Calculations on Mn1 Pd2 Pt5 [I4/mmm] with r2SCAN yield an interband ε2 (3 eV) of 13 and an interband ε2 (5 eV) of 4.9.

Calculations on Cu1 Fe1 S4 [P2/m] with r2SCAN yield an interband ε2 (0.5 eV) of 18, an interband ε2 (0.75 eV) of 18, an interband ε2 (1 eV) of 11, an interband ε2 (1.25 eV) of 8.6, an interband ε2 (1.5 eV) of 8.3 and an interband ε2 (2 eV) of 9.2.

With r2SCAN, we obtain for Ga4 Ir1 La2 Rh3 [P$\bar{4}$m2] an interband ε2 (0.5 eV) of 53, an interband ε2 (0.75 eV) of 46, an interband ε2 (1 eV) of 38, an interband ε2 (1.25 eV) of 34, an interband ε2 (1.5 eV) of 27 and an interband ε2 (2 eV) of 19.

With r2SCAN, we obtain for Cr1 Mn1 Si2 Y1 [I$\bar{4}$m2] an interband ε2 (3 eV) of 15 and an interband ε2 (5 eV) of 8.2.

Calculations on Au2 Bi1 Ga1 [C2/m] with r2SCAN yield an interband ε2 (0.5 eV) of 64, an interband ε2 (0.75 eV) of 63, an interband ε2 (1 eV) of 55, an interband ε2 (1.25 eV) of 42, an interband ε2 (1.5 eV) of 29 and an interband ε2 (2 eV) of 19.

With r2SCAN, we obtain for Ca1 Co2 P2 [I4/mmm] an interband ε2 (3 eV) of 7.9 and an interband ε2 (5 eV) of 8.2.

With r2SCAN, we obtain for Au1 Sn2 [Pnnm] an interband ε2 (0.5 eV) of 28, an interband ε2 (0.75 eV) of 30, an interband ε2 (1 eV) of 26, an interband ε2 (1.25 eV) of 29, an interband ε2 (1.5 eV) of 44 and an interband ε2 (2 eV) of 37.

Calculations on K3Ag2Cl7 [I4/mmm] with r²SCAN+rVV10 yield an interband ε2 (3 eV) of 0.40 and an interband ε2 (5 eV) of 0.01.

Calculations on Mn2 Nb1 Si1 [Fm$\bar{3}$m] with r2SCAN yield an interband ε2 (0.5 eV) of 47, an interband ε2 (0.75 eV) of 35, an interband ε2 (1 eV) of 30, an interband ε2 (1.25 eV) of 25, an interband ε2 (1.5 eV) of 21 and an interband ε2 (2 eV) of 17.

With r²SCAN+rVV10, we obtain for ordered HgSe$_{0.5}$S$_{0.5}$ [P$\bar{4}$m2] an interband ε2 (0.5 eV) of 4.5, an interband ε2 (0.75 eV) of 4.2, an interband ε2 (1 eV) of 3.9, an interband ε2 (1.25 eV) of 3.9, an interband ε2 (1.5 eV) of 3.9 and an interband ε2 (2 eV) of 4.6.

With r2SCAN, we obtain for Cu1 P1 Se2 [Pnma] an interband ε2 (3 eV) of 8.3 and an interband ε2 (5 eV) of 7.9.

With r2SCAN, we obtain for Ge2 Sn5 Sr4 [P2/m] an interband ε2 (3 eV) of 11 and an interband ε2 (5 eV) of 5.6.